(332)-oriented Th3P4-type Ce$_3$S$_4$ surface
functional: DFT-r2SCAN
E$_{surf}$: 0.78 J/m^2

(20$\bar{2}$1)-oriented SrIn$_2$As$_2$ surface (P6$_3$/mmc, No. 194)
functional: r²SCAN+rVV10
E$_{surf}$: 0.85 J/m^2